the polar Pca2₁ phase of Hf0.25Zr0.75O2 with 6.25 cat.% La and compensating vacancies on 1.56% of O sites (fully relaxed, one Zr23Hf7La2O63 special quasirandom structure (SQS), single-domain, x_1 along the long axis and x_3 along P, with P referenced to fluorite) was studied in DFT (r2SCAN) (remark: not checked against measurements), where its piezoelectric strain coefficient d33 equals -2.0 pm/V, its piezoelectric strain coefficient d31 equals -4.0 pm/V, its piezoelectric strain coefficient d32 equals -3.2 pm/V, its piezoelectric strain coefficient d15 equals -5.5 pm/V, its piezoelectric strain coefficient d24 equals 7.5 pm/V and its substrate-clamped piezoelectric response d33,f along c equals -4.15 pm/V.
Within hybrid DFT (HSE06), cation-codoped polar orthorhombic Hf0.5Zr0.5O2 containing Ba (6.25% of cation sites) and W (6.25% of cation sites) (fully relaxed, one Hf14Zr14Ba2W2O64 special quasirandom structure (SQS), single-domain, x_1 along the long axis and x_3 along P, with P referenced to fluorite) (remark: not checked against measurements; uncertain, as one strain is very soft) is found to have a piezoelectric strain coefficient d33 of -3.5 pm/V, a piezoelectric strain coefficient d31 of -20.6 pm/V, a piezoelectric strain coefficient d32 of -1.0 pm/V, a piezoelectric strain coefficient d15 of -13.6 pm/V and a piezoelectric strain coefficient d24 of 7.1 pm/V.
cation-codoped polar orthorhombic ZrO2 containing Y (6.25% of cation sites) and V (6.25% of cation sites) (fully relaxed, one Zr28Y2V2O64 special quasirandom structure (SQS), single-domain, x_1 along the long axis and x_3 along P, with P referenced to fluorite) was studied in r2SCAN+rVV10 (remark: not checked against measurements; uncertain, as one strain is very soft; functionals disagree widely), where its piezoelectric strain coefficient d33 equals -5.2 pm/V.
Within DFT (r2SCAN), Sc-doped wurtzite ZnO with Sc on 12.5% of cation sites and charge-compensating vacancies on 6.25% of cation sites (fully relaxed, single Zn39Sc6O48 SQS, single domain) (remark: the same calculation in r2SCAN+rVV10 missed its lab check) is found to have a piezoelectric strain coefficient d33 of 20.6 pm/V, a piezoelectric strain coefficient d31 of -8.1 pm/V, a piezoelectric strain coefficient d15 of -9.6 pm/V and a substrate-clamped piezoelectric response d33,f along c of 10.64 pm/V.
cation-codoped polar orthorhombic HfO2 containing Y (6.25% of cation sites) and P (6.25% of cation sites) (fully relaxed, one Hf28Y2P2O64 special quasirandom structure (SQS), single-domain, x_1 along the long axis and x_3 along P, with P referenced to fluorite) was studied in DFT (PBEsol) (remark: not checked against measurements), where its piezoelectric strain coefficient d33 equals -3.9 pm/V, its piezoelectric strain coefficient d31 equals 0.2 pm/V, its piezoelectric strain coefficient d32 equals -5.0 pm/V, its piezoelectric strain coefficient d15 equals 2.6 pm/V, its piezoelectric strain coefficient d24 equals 4.2 pm/V and its substrate-clamped piezoelectric response d33,f along c equals -5.51 pm/V.
polar orthorhombic (Pca21) HfO2 with Y on 6.25% of the cation sites and compensating vacancies on 1.56% of the O sites, with the dopants filling adjacent cation planes in turn, normal to the polar phase's b axis (mechanically free, Hf30Y2O63 cell, monodomain, long axis as 1, polarization as 3, sign of P taken from the fluorite reference) was studied in DFT (r2SCAN) (remark: not checked against measurements), where its piezoelectric strain coefficient d33 equals -2.0 pm/V, its piezoelectric strain coefficient d31 equals -3.6 pm/V, its piezoelectric strain coefficient d32 equals -2.0 pm/V, its piezoelectric strain coefficient d15 equals -3.7 pm/V, its piezoelectric strain coefficient d24 equals 6.3 pm/V and its substrate-clamped piezoelectric response d33,f along c equals -3.63 pm/V.
the polar Pca2₁ phase of HfO2 with 6.25 cat.% K and compensating vacancies on 4.69% of O sites (fully relaxed, one Hf30K2O61 special quasirandom structure (SQS), single-domain, x_1 along the long axis and x_3 along P, with P referenced to fluorite) was studied in r2SCAN+rVV10 (remark: not checked against measurements; the polar phase is strongly distorted), where its piezoelectric strain coefficient d33 equals -1.8 pm/V, its piezoelectric strain coefficient d31 equals -0.9 pm/V, its piezoelectric strain coefficient d32 equals -2.4 pm/V, its piezoelectric strain coefficient d15 equals -0.3 pm/V, its piezoelectric strain coefficient d24 equals 6.3 pm/V and its substrate-clamped piezoelectric response d33,f along c equals -2.89 pm/V.
cation-codoped polar orthorhombic Hf0.5Zr0.5O2 containing Y (9.38% of cation sites) and V (9.38% of cation sites) (fully relaxed, one Hf13Zr13Y3V3O64 special quasirandom structure (SQS), single-domain, x_1 along the long axis and x_3 along P, with P referenced to fluorite) was studied in DFT (r2SCAN) (remark: not checked against measurements; the polar phase is strongly distorted; uncertain, as one strain is very soft; functionals disagree widely), where its piezoelectric strain coefficient d33 equals -3.8 pm/V.
Hf0.5Zr0.5O2 in the polar orthorhombic (Pca2₁) phase with anion-site C (3.12%) and compensating vacancies on 3.12% of the O sites (fully relaxed, one Hf16Zr16C2O60 special quasirandom structure (SQS), single-domain, x_1 along the long axis and x_3 along P, with P referenced to fluorite) was studied in hybrid DFT (HSE06) (remark: not checked against measurements), where its piezoelectric strain coefficient d33 equals -0.4 pm/V, its piezoelectric strain coefficient d31 equals -2.5 pm/V, its piezoelectric strain coefficient d32 equals -1.6 pm/V, its piezoelectric strain coefficient d15 equals -1.4 pm/V, its piezoelectric strain coefficient d24 equals 9.4 pm/V and its substrate-clamped piezoelectric response d33,f along c equals -1.60 pm/V.
Zn and Ge co-doped wurtzite GaN (25% and 25% of cation sites, respectively) (fully relaxed, single Ga24Zn12Ge12N48 SQS, single domain) was studied in DFT (PBEsol) (remark: the same calculation in r2SCAN+rVV10 missed its lab check), where its piezoelectric strain coefficient d33 equals 2.6 pm/V, its piezoelectric strain coefficient d31 equals -1.4 pm/V, its piezoelectric strain coefficient d15 equals -3.3 pm/V and its substrate-clamped piezoelectric response d33,f along c equals 1.84 pm/V.
o-HfO2 (Pca21) with 6.25 cation % La filled layer by layer into adjacent cation planes stacked along [001] and compensating vacancies at 1.56% of the O positions (mechanically free, Hf30La2O63 cell, monodomain, long axis as 1, polarization as 3, sign of P taken from the fluorite reference) was studied in DFT (PBEsol) (remark: not checked against measurements), where its piezoelectric strain coefficient d33 equals -2.5 pm/V, its piezoelectric strain coefficient d31 equals -2.8 pm/V, its piezoelectric strain coefficient d32 equals -2.2 pm/V, its piezoelectric strain coefficient d15 equals -2.9 pm/V, its piezoelectric strain coefficient d24 equals 7.8 pm/V and its substrate-clamped piezoelectric response d33,f along c equals -4.10 pm/V.
polar orthorhombic (Pca21) Hf0.5Zr0.5O2 with S on 1.56% of the anion sites (stress-free, one quasi-random Hf16Zr16O63S cell, single domain, axis 1 the long one and 3 along the polarization as counted from fluorite) was studied in DFT (PBEsol) (remark: not checked against measurements), where its piezoelectric strain coefficient d33 equals -2.6 pm/V, its piezoelectric strain coefficient d31 equals -2.3 pm/V, its piezoelectric strain coefficient d32 equals -2.5 pm/V, its piezoelectric strain coefficient d15 equals -2.8 pm/V, its piezoelectric strain coefficient d24 equals 9.1 pm/V and its substrate-clamped piezoelectric response d33,f along c equals -4.14 pm/V.
Within DFT (PBEsol), polar orthorhombic (Pca21) Hf0.5Zr0.5O2 with Mg on 6.25% of the cation sites and Nb on 12.5% of the cation sites (stress-free, one quasi-random Hf13Zr13Nb4Mg2O64 cell, single domain, axis 1 the long one and 3 along the polarization as counted from fluorite) (remark: not checked against measurements) is found to have a piezoelectric strain coefficient d33 of -2.0 pm/V, a piezoelectric strain coefficient d31 of -4.7 pm/V, a piezoelectric strain coefficient d32 of -2.5 pm/V, a piezoelectric strain coefficient d15 of -3.4 pm/V, a piezoelectric strain coefficient d24 of 9.5 pm/V and a substrate-clamped piezoelectric response d33,f along c of -4.07 pm/V.
Be and Ge co-doped wurtzite GaN (16.7% and 16.7% of cation sites, respectively) (fully relaxed, single Ga32Be8Ge8N48 SQS, single domain) was studied in DFT (r2SCAN) (remark: the same calculation in r2SCAN+rVV10 missed its lab check), where its piezoelectric strain coefficient d33 equals 1.7 pm/V, its piezoelectric strain coefficient d31 equals -0.9 pm/V, its piezoelectric strain coefficient d15 equals -1.7 pm/V and its substrate-clamped piezoelectric response d33,f along c equals 1.34 pm/V.
Within DFT (r2SCAN), cation-codoped polar orthorhombic HfO2 containing Y (6.25% of cation sites) and V (6.25% of cation sites) (fully relaxed, one Hf28Y2V2O64 special quasirandom structure (SQS), single-domain, x_1 along the long axis and x_3 along P, with P referenced to fluorite) (remark: not checked against measurements; functionals disagree widely) is found to have a piezoelectric strain coefficient d33 of -2.1 pm/V and a substrate-clamped piezoelectric response d33,f along c of -5.37 pm/V.
Na and B co-doped wurtzite ZnO (16.7% and 16.7% of cation sites, respectively) (fully relaxed, single Zn32Na8B8O48 SQS, single domain) was studied in DFT (r2SCAN) (remark: the same calculation in r2SCAN+rVV10 missed its lab check), where its piezoelectric strain coefficient d33 equals 13.9 pm/V, its piezoelectric strain coefficient d31 equals -5.7 pm/V, its piezoelectric strain coefficient d15 equals -11.3 pm/V and its substrate-clamped piezoelectric response d33,f along c equals 8.41 pm/V.